Simulation summary

Crystal & System & Functional & Remark & Result \\
\hline
reaction Sc(Me-amd)Cp2* → Sc(cyclo[CCHCHCHCH])(Me-amd)(Cp)* + H* on Al/Sc-terminated Al3Sc(111) precovered with 15.3 Al per nm² & 2.03 nm² cell, Me-amd: N,N'-dimethylacetamidinate & harmonic transition-state theory on RPBE//rev-vdW-DF2 & the surface itself rearranges; the layer rearranges into a higher form than its reference, and a lower one may exist; the barrier may be too low, as DFT didn't follow the whole path; only an estimate, as no saddle converged; may be too fast, as any rise to the separated fragments isn't counted & log10 of the reactive sticking coefficient at 300 °C -18.9 \\
*HCOOH → *COOH + *H on CO*-precovered Mo(110), 10.7 CO* nm⁻² & 1.12 nm² cell & harmonic transition-state theory on RPBE//rev-vdW-DF2 & the barrier may be too high, as the path starts above the reactants' lowest state; any barrier to entering the layer is left out & base-10 logarithm of the reaction probability per incident gas molecule at 300 °C, if not blocked by the layer -20.3 \\
formation of Al(CH$_{3}$)Cl* and CH$_{3}$* from Al(CH$_{3}$)$_{2}$Cl* on the Al/Rh-terminated (110) facet of RhAl already carrying 15.8 Rh adatoms per nm² & 1.01 nm² cell & harmonic transition-state theory on RPBE//rev-vdW-DF2 & no saddle, as the path falls straight to the products; may be too fast, as any rise to the separated fragments isn't counted & log10 of the reactive sticking coefficient at 300 °C 0.0 \\
reaction AlH(CH3)2* → AlH(CH3)* + CH3* on Al-terminated γ-TiAl(110) precovered with 8.8 Cl per nm² & 1.37 nm² cell & harmonic transition-state theory on RPBE//rev-vdW-DF2 & the layer has a lower arrangement that the search missed; the surface itself rearranges; counts from the reactant's rearranged layer; the top may be too high, as its layer is in a higher form than the reactant's; the search may have missed a lower arrangement of the layer; may include a further rebuilding of the surface; the layer is metastable & base-10 logarithm of the reaction probability per incident gas molecule at 300 °C, if not blocked by the layer -12.7 \\
SiHCl$_{3}$* → SiCl$_{3}$* + H* step on Si-terminated NiSi$_{2}$(111) at a CO precoverage of 7.8 nm⁻² & 1.15 nm² cell & harmonic transition-state theory on rev-vdW-DF2 & this method missed its lab check on clean surfaces' barriers; the layer has a lower arrangement that the search missed; counts from the reactant's rearranged layer; the top may be too high, as its layer is in a higher form than the reactant's; the layer is metastable; only an estimate, as no saddle converged; may be too fast, as any rise to the separated fragments isn't counted & base-10 logarithm of the reaction probability per incident gas molecule at 300 °C, if not blocked by the layer -15.7 \\
the reaction Ru(C2H5)Cp(CO)2* → Ru(CH3CH)Cp(CO)2* + H* on Ru(10-15) precovered with 8.9 O per nm² & 1.69 nm² cell & harmonic transition-state theory on rev-vdW-DF2 & this method missed its lab check on clean surfaces' barriers; the layer has a lower arrangement that the search missed; the layer rearranges into a higher form than its reference, and a lower one may exist; the search may have missed a lower arrangement of the layer; any barrier to entering the layer is left out; may be too fast, as any rise to the separated fragments isn't counted & base-10 logarithm of the reaction probability per incident gas molecule at 300 °C, if not blocked by the layer 0.0 \\
Ni(CH$_{2}$CHCH$_{2}$)$_{2}$* → Ni(CH$_{2}$CHCH$_{2}$)(CH$_{2}$CCH$_{2}$)* + H* on the Ni-terminated (100) surface of δ-Ni$_{2}$Si (b < a < c setting) with 2.9 N(CH$_{3}$)$_{2}$/nm² preadsorbed & 1.05 nm² cell & harmonic transition-state theory on RPBE//rev-vdW-DF2 & the layer rearranges into a higher form than its reference, and a lower one may exist; may be too fast, as any rise to the separated fragments isn't counted & base-10 logarithm of the reaction probability per incident gas molecule at 300 °C, if not blocked by the layer -20.9 \\
the reaction O3* → O2* + O* on Ir(211) precovered with 9.1 O per nm² & 1.09 nm² cell & harmonic transition-state theory on optB88-vdW//rev-vdW-DF2 & the same calculation in rev-vdW-DF2 missed its lab check on clean surfaces' barriers; the layer has a lower arrangement that the search missed; the layer rearranges into a higher form than its reference, and a lower one may exist; the search may have missed a lower arrangement of the layer; any barrier to entering the layer is left out; no saddle, as the path falls straight to the products & base-10 logarithm of the reaction probability per incident gas molecule at 300 °C, if not blocked by the layer 0.0 \\
CH$_{3}$CH$_{2}$OH(ad) → CH$_{3}$CHOH(ad) + H(ad) on Cp/Rh(111) (Cp precoverage 1.9 × 10¹⁴ cm⁻²) & 1.57 nm² cell & harmonic transition-state theory on optB88-vdW//rev-vdW-DF2 & the same calculation in rev-vdW-DF2 missed its lab check on clean surfaces' barriers; any barrier to entering the layer is left out & base-10 logarithm of the reaction probability per incident gas molecule at 300 °C, if not blocked by the layer -2.6 \\
the reaction SiH3N(CH3)2* → SiH2N(CH3)2* + H* on Ni/Si-terminated NiSi(111) precovered with 1.9 acac per nm² & 1.54 nm² cell, acac: acetylacetonate & harmonic transition-state theory on rev-vdW-DF2 & this method missed its lab check on clean surfaces' barriers; the saddle has no imaginary mode on a rigid slab; may be too fast, as any rise to the separated fragments isn't counted & base-10 logarithm of the reaction probability per incident gas molecule at 300 °C, if not blocked by the layer -3.5 \\
the reaction Co(tmeda)Cl2* → Co(CH3N(CH2)CH2CH2N(CH3)CH3)Cl2* + H* on Co/Si-terminated CoSi(100) precovered with 6.4 Cl per nm² & 1.56 nm² cell, tmeda: tetramethylethylenediamine & harmonic transition-state theory on optB88-vdW//rev-vdW-DF2 & the same calculation in rev-vdW-DF2 missed its lab check on clean surfaces' barriers; the barrier may be too low, as DFT didn't follow the whole path; any barrier to entering the layer is left out; may be too fast, as any rise to the separated fragments isn't counted & base-10 logarithm of the reaction probability per incident gas molecule at 300 °C, if not blocked by the layer -5.3 \\
Si$_{2}$H$_{6}$* → SiH$_{3}$SiH$_{2}$* + H* on Si-terminated C54-TiSi$_{2}$(111) with 5.9 I/nm² preadsorbed & 1.36 nm² cell & harmonic transition-state theory on optB88-vdW//rev-vdW-DF2 & the same calculation in rev-vdW-DF2 missed its lab check on clean surfaces' barriers; the layer has a lower arrangement that the search missed; the surface itself rearranges; the layer rearranges into a higher form than its reference, and a lower one may exist; any barrier to entering the layer is left out & base-10 logarithm of the reaction probability per incident gas molecule at 300 °C, if not blocked by the layer -5.7 \\